DFT results

Calculations on the etch step (*Si)2(*SiH)Si(NH2) + H2O(g) + H2O(g) → (*Si)2(*SiH)Si(OH) + H2O(g) + NH3(g) (H2O replacing NH2, with a second H2O as the proton's relay) on Si(100)-(2×1), with one NH2 and one H on each dimer, and every NH2 on the same side of the row (1.18 nm² cell) with r2SCAN+rVV10 yield a final-state length of the newly formed Si–O bond of 1.66 Å.
Calculations on the etch step (*Ge)(*GeH)(*Si)SiH + H2O(g) → (*Ge)(*Si)SiH(OH) + *GeH2 (H2O breaking the Si-Ge dimer bond) on Si0.5Ge0.5(100)-(2×1), with one H on each dimer atom (at a site where one Si atom starts bonded to H at 1.49, Si at 2.36, Ge at 2.40, Ge at 2.45 Å, 1.22 nm² cell) with r2SCAN+rVV10 (remark: one random arrangement of the alloy) yield a product-state length of the new Si-O bond of 1.65 Å and a product-state length of the new Ge-H bond of 1.53 Å.
With r2SCAN+rVV10, we obtain for the reaction Si(nPr)(OMe)3 → Si(nPr)(OMe)2* + OMe* (with further changes of bonds; Si(nPr)(OMe)3 = trimethoxy(propyl)silane) on a-HfO₂ with an OH site density of 6.7 sites/nm² (in-plane cell area 1.19 nm²) (remark: one patch of a glass that a learned potential made; other bonds change too) a Si-O distance of the bond formed in the reaction, in the product geometry of 1.61 Å and an O-Hf distance of the bond formed in the reaction, in the product geometry of 2.32 Å.
Calculations on the reaction O-H* + O-SiCl3* → (O)2SiCl2* + HCl (later ligand exchange; following O-H* + SiCl4 → O-SiCl3* + HCl; the grafted Si is bonded to one O of the surface) on amorphous SiO₂ surface bearing 4.1 OH groups per nm² (in-plane supercell area 1.45 nm²) with r2SCAN+rVV10 (remark: one patch of a glass that a learned potential made) yield a Si–O distance for the bond formed in the reaction, in the product of 1.64 Å and a H–O distance for the bond formed in the reaction, in the product of 0.97 Å.